First-principles data

Compound  Space group  System  Method  Remark  Result
4H-SiC  -  complex formed by Mg replacing Si and B replacing Si, Si(k) and Si(k) sites, total magnetization 2 μ_B (q = +1) and 3 μ_B (q = 0)  HISS  the spin is unsure; this method missed its lab check  (0/+) thermodynamic transition level above the valence band edge 0.49 eV; (0/+) thermodynamic transition level below the conduction band edge 3.20 eV
AlSb (F-43m) at a substitutional Ge doping level of 5.4×10²⁰ cm⁻³ (Al-site dopant fraction x = 3.12%)  -  regular array of uncharged dopant atoms, r2SCAN+rVV10-optimized cell of the undoped host, spin-orbit effects omitted  LAK on r2SCAN geometries  not checked against measurements  total spin moment per impurity 0.90 Bohr magnetons; site-projected magnetic moment of Ge 0.12 Bohr magnetons; magnetization on the sites adjacent to Ge 0.34 Bohr magnetons
aqueous oxidation of the Si-P bond of SiH2(OH)-PH2 (a cluster model of phosphorus-doped silicon) by H2SO5  -  +3 explicit H2O, [etchant] = 1 mol/L, preassociated, alternative to the lowest path, stepwise oxidation  LC-ωPBE-D3(BJ)/SMD//B3LYP-D4  this method missed its lab check  Gibbs energy of activation at 25 °C taken as the largest increase from the reactants or any preceding minimum 103.4 kJ mol⁻¹
BPSG with an atomic ratio B:P:Si = 3:2:14 (modeled as Si28B6P4O75)  -  reaction Si-O + H2S → Si-SH + H-O of one molecule with one Si-O bond, at one Si–O–B site with a 140° angle, chosen for a low-energy product, scissile bond 1.6 Å, 4 O on the attacked Si, 1 B and 1 Si on the leaving O  rev-vdW-DF2 on r2SCAN+rVV10 geometries  the same calculation in r2SCAN+rVV10 missed its lab check on reaction energies; the glass is a bond-switching model  reaction energy relative to the gas-phase molecule and the pristine glass (negative = exothermic) 0.15 eV
cluster of 3 ruthenium atoms on hydroxylated monoclinic HfO2(-111) with 2.3 terminal OH per nm² and 2.3 bridging OH per nm²  -  -  r2SCAN+rVV10  this method missed its lab check; reactions weren't searched for, so a lower one may exist  ΔE (surface-bond-breaking vs lowest-energy intact configuration) -0.22 eV
Ni  Fm-3m  in tension along [100], other stresses relaxed  RPBE  the same calculation in PBEsol missed its lab check; in PBEsol an instability sets in before the peak  theoretical tensile strength, taken at the first true-stress peak 32.7 GPa
otherwise bare InAs(110)  -  reaction Cl* → Cl(g) (desorption of a radical) at a surface In atom, next to an unterminated As atom, 1.57 nm² supercell  r2SCAN+rVV10  -  In-Cl bond length before breaking 2.40 Å
cubic TiN (335) surface  Fm-3m, #225  unreconstructed Ti-ended (111) vicinal, 2nd-lowest-energy edge termination (PBEsol, midway μ), minimum coordination 3 on Ti, off-stoichiometry of +0.33 N per step period relative to bulk and terraces  r2SCAN+rVV10 on rescaled PBEsol geometries  not checked against measurements; run without spin, though a magnetic state lies lower  surface energy σ (chemical potentials midway between the pure elements' limits) 3.94 J/m²
m-ZrO2  -  complex formed by Y replacing Zr and C replacing O, charge +2, spin 1/2, on the O site with 3 Zr at a mean 2.09 Å, about C1 symmetry, nucleus: C with 2 O at 1.37 to 1.40 Å, 2 Zr at 2.31 to 2.54 Å and 1 Y at 2.67 Å, part of the defect and with the most spin  r2SCAN on HSE06 geometries  -  net unpaired spin inside the atomic Voronoi polyhedron 0.508 electrons
amorphous GeSe network  -  reaction Ge-Ge + H2 → Ge-H + H-Ge of one molecule with one Ge-Ge bond, at one 2.52 Å bond picked as typical, with the attacked Ge bonded to 4 Ge, and the leaving Ge to 2 Se and 2 Ge at angles of 85°, 114° and 120° to the bond  transition-state theory on r2SCAN+rVV10  not checked against measurements; a learned potential made the glass; other bonds change too; may be several orders of magnitude too high; the highest of 3 saddles; no tunnelling or back reaction  base-10 logarithm of the unimolecular rate constant in s⁻¹ for reaction of the pre-reactive complex at 25 °C -7.8; log10 of the rate in s⁻¹, normalized per bond, at the equilibrium gas loading for 1 bar and 25 °C -16.9
zircon-type HfSiO4  -  complex formed by Ti replacing Hf and F replacing O, charge -1, spin 1, about Cs symmetry, nucleus: Si with 4 O at 1.61 to 1.64 Å, 3.61 Å from the atom with the most spin  DD-PBE0 on HSE06 geometries  the isotropic part lacks core polarization  ²⁹Si Fermi contact term -2.16 MHz; anisotropic HF interaction constant b for ²⁹Si (defined by A∥ = a + 2b) -0.32 MHz
(0001)-oriented hexagonal La2O3 with a hydroxylated surface (OH coverage: 10.0 nm⁻²)  -  band of the Hf-O stretch of O bonded to Hf and three La (mixed with the skeletal bend at La bonded to eight O; one mode per cell) at the reacting site after the step O-HfCl3* + H2O → O-HfCl2(OH)* + HCl (earlier: HfCl4 binds at O-H and loses Cl as HCl), lateral cell size 1.2 nm²  r2SCAN+rVV10  not checked against measurements; one of several forms of this termination; the product may have lower forms  infrared intensity per cell for polarization perpendicular to the surface 57 km/mol
RuCp2 adsorbed on Al-terminated RuAl(100) precovered with 16.1 H per nm²  -  simulation cell of 1.61 nm² in the surface plane  rev-vdW-DF2  -  net QTAIM charge on the adsorbate 0.03 e; Δφ on adsorption -1.12 eV; maximum harmonic vibrational wavenumber of the adsorbate 3159 1/cm
(100)-oriented Si0.5Ge0.5 with a bare surface (tilted dimers, p(2×2) superstructure)  -  F atom (in F5W; bonded to W; F-W 1.85 Å; one of 3 alike) of reacted WF6 (split into F5W (on Ge and Si) and F (on Si)), surface coverage 0.82 nm⁻²  r2SCAN ΔSCF on r2SCAN+rVV10 geometries  its lab check passed, but had no case like this; one random arrangement of the alloy; other products may be lower; less sure, as electrons probably drifted into a level that the hole pulls down  binding energy E_b of the fluorine 1s level with respect to the vacuum level of the surface without adsorbates (calibrated to one measured line) 690.02 eV
tetragonal (P42/nmc) HfO2 with La on 6.25% of the cation sites and W on 3.12% of the cation sites  -  stress-free, one quasi-random Hf29La2WO64 cell  DFT-HSE06  not checked against measurements; the tetragonal cell is distorted, and is tetragonal only on average  orientationally averaged ε_∞ 4.45
clean AlSb (110)  -  neutral Ga atom on Al's site, 1.61 nm² slab cell  r2SCAN+rVV10  this method missed its lab check  E(top layer) − E(layer 6) -0.16 eV; ΔE_seg from layer 6 to layer 2, negative when the atom prefers layer 2 0.03 eV; E_seg(6→3), negative = favourable -0.01 eV; layer-6-to-layer-4 segregation energy, negative values favour segregation 0.00 eV
initially bare Cu(111), then modified (added F: 9.1 per nm²)  -  recoil ejection of Cu from the surface, kick along the outward normal to the Cu atom, which has 9 Cu-Cu and 2 Cu-F bonds to the surface and lies 1.33 Å below the highest atom, 0.66 nm² cell at 0 K  r2SCAN+rVV10 on r2SCAN geometries  the same calculation in r2SCAN missed its lab check on differences between elements' cohesive energies  energy cost of removing a neutral copper atom with all atomic positions fixed 4.90 eV
amorphous indium gallium oxide with an atomic In:Ga ratio of 1:5  -  O atom (bonded to 3 Ga; 2.39 Å from the defect) at an O vacancy holding one H (charge -1; as H on metal; the missing O was bonded to 1 In and 2 Ga; nearest metals Ga at 1.6 Å, Ga at 2.0 Å, In at 2.2 Å, Ga at 3.3 Å and Ga at 3.3 Å)  HSE06 on r2SCAN geometries  such values missed their lab check; a learned potential made the glass; metals trap two of the electrons, and in HSE06 such forms are almost never as stable as charge +1  ¹⁷O C_Q 5.85 MHz
gas-phase dissociation ZrCl3(hfac) → ZrCl2(hfac) + Cl  -  hfac: hexafluoroacetylacetonato  PBE0-D3(BJ)//ωB97X-D3(BJ)  not checked against measurements  bond dissociation energy (BDE) at 0 K 3.55 eV
gaseous MgCp(vinyl)  -  name: (cyclopentadienyl)(vinyl)magnesium  binary-encounter-Bethe (BEB) theory on Hartree-Fock orbitals with an ωB97M-V threshold  not checked against measurements  total electron-impact ionization cross section at 70 eV 18.4 Å²; total electron-impact ionization cross section at 100 eV 17.7 Å²; total electron-impact ionization cross section at 200 eV 13.7 Å²; total electron-impact ionization cross section at 500 eV 7.90 Å²; total electron-impact ionization cross section at 1000 eV 4.76 Å²
cubic HfC  Fm-3m, #225  Li replacing Hf  PBEsol on r2SCAN geometries  not checked against measurements  Li impurity formation energy, referenced to bulk Li and bulk Hf 6.33 eV
atomic Cl adsorbed on Si-terminated Mo3Si(110) precovered with 5.9 I per nm²  -  1.35 nm² cell  rev-vdW-DF2  this method missed its lab check on clean surfaces  ΔE_ads (negative for stable adsorption) -2.48 eV; E_ads − E_ads(clean surface), positive if weaker 0.86 eV
ZrC  Fm-3m  Ag migration by the vacancy mechanism, on C's site, paired with a vacancy of C, rich limits set by the pure elements or spontaneous vacancies, ignoring other compounds  optB86b-vdW on r2SCAN geometries  the same calculation in r2SCAN missed its lab check; diffusion in real samples may be far faster  Zr-rich activation energy for diffusion via equilibrium vacancies 3.23 eV; C-rich activation energy for diffusion via equilibrium vacancies 4.42 eV
Hf-site In near the a-HfO2/a-InGaZnO4 interface  -  interface 1, depth 2.1 Å into a-HfO2, 7 oxygen neighbors  DFT-r2SCAN  one site in one model; involves a charge at which the stack's own anions bond to each other; the same calculation in HSE06 missed its lab check  defect effective U parameter centered on charge state 0 -0.24 eV
C_i near SiO2 on polar-face 4H-SiC (model 3)  -  interface 2, 4H-SiC C face (000-1) against amorphous SiO2, 0.6 Å into the SiO2, coordinated by 1 C and 1 O at q = +2, by 1 C, 1 H, 1 O and 1 Si at q = -2  HISS  one site in one model; includes a wider rearrangement of the stack; a charge may be bound only by the small cell; the same calculation in HSE06 missed its lab check  defect effective U parameter centered on charge state 0 3.71 eV
the second transition state in the aqueous cleavage of the Sn-O bond of Sn(OH)-OSnOH (a cluster model of SnO) by F⁻  -  3 further explicit waters, etchant at 1 mol/L, a path on which the metal first binds the new group; at this point: Sn-O breaks  ωB97M-V/SMD//B3LYP-D4  -  Wiberg bond index (WBI) for the Sn-O bond to the departing group 0.06; IAO charge on the central Sn atom 1.11 e; leaving O atom charge (IAO) -0.94 e
amorphous 2:1:1 indium-gallium-zinc oxide  -  In atom (bonded to 5 O; 3.07 Å from the defect) at an O vacancy holding one H (charge -1; as H on metal; the missing O was bonded to 1 In, 1 Ga and 1 Zn; nearest metals Ga at 1.5 Å, In at 1.8 Å, Zn at 2.1 Å, In at 3.6 Å and In at 3.6 Å)  DFT-r2SCAN  such values missed their lab check, which had only other elements; a learned potential made the glass; it may ionize in a larger cell; metals trap two of the electrons, and in HSE06 such forms are almost never as stable as charge +1; the sign means little, as η is near 1  ¹¹⁵In nuclear quadrupole coupling constant (C_Q) -143 MHz; asymmetry parameter of the nuclear quadrupole interaction 0.93
Al_4 cluster on a 1T-HfS2 monolayer  -  energetically best mounded or standing shape  r2SCAN+rVV10  -  minimum Al–Al distance within the cluster 2.73 Å; minimum distance to surface S atoms 2.44 Å; Bader net charge on the supported cluster (positive = electron-deficient) 3.63 e; m_s of the cluster (Hirshfeld, net) 0.0 Bohr magnetons; metal–support adhesion energy of the whole cluster, with the free cluster held in its adsorbed shape (positive if bound) 3.92 eV
CH2CCC* → CH2C* + C2* on Co/Si-terminated CoSi2(110)  -  -  RPBE//rev-vdW-DF2  the barrier may be too low, as DFT didn't follow the whole path  E_a from the adsorbed reactant 1.64 eV
β-Si3N4(10-10) (NH2: 4.5 nm⁻², NH: 4.5 nm⁻²)  -  etch step (*N)3Si(NH2) + HCl(g) → (*N)2SiCl(NH2) + *NH (HCl breaking the Si-N back bond), periodic slab with a lateral area of 1.32 nm²  transition-state theory on HSE06-D3(BJ)//r2SCAN+rVV10 with a CCSD(T) cluster correction  r2SCAN+rVV10 missed its lab check on barriers; a higher saddle may lie on the way; a proton is already shared or passed in the adsorbed state; the saddle covers only a later part of the step  log10 of the elementary-step rate constant in s⁻¹ from the adsorbed state at T = 25 °C -26.8; log10 of the elementary-step rate constant in s⁻¹ from the adsorbed state at T = 250 °C -9.9; log10 of the elementary-step rate constant in s⁻¹ from the adsorbed state at T = 600 °C -0.9
HfO2/SiO2/strained-Si0.75Ge0.25(001) stack (Si in-plane lattice parameter)  -  Si atom (bonded to 1 H at 1.47 Å, 2 Si at 2.34 to 2.35 Å and 1 Ge at 2.39 Å; bonded to the added H; 1.5 Å into the Si0.75Ge0.25 from the Si0.75Ge0.25/SiO2 interface at the channel's upper face) at a Si vacancy with added 4 H (charge 0; 3.0 Å into the Si0.75Ge0.25 from the Si0.75Ge0.25/SiO2 interface at the channel's upper face) in a stack  r2SCAN ΔSCF on HSE06 geometries  atoms' shifts narrowly missed their lab check; one small model of the interface; the alloy is an ordered stand-in; the frozen core made Si's shifts 12% too large in test molecules  Si 2p core-level shift (CLS) from the mean binding energy inside the Si0.75Ge0.25 in the absence of the defect -0.13 eV
TiSi  Pnma  Cd migration by the interstitial mechanism, axes b < c < a  DFT-r2SCAN  -  Q_Bader(Cd), lowest-energy state -0.69 e; μ(Cd) in the lowest-energy state 0 Bohr magnetons; ΔV_rel (ground state) 27.1 Å^3; minimum Cd-Si distance in the ground state 2.39 Å; minimum Cd-Ti distance in the ground state 2.66 Å